With HSE06@PBE, we obtain for Cs2Zn3N2Te (#191) a theoretical band gap of 1.3 eV.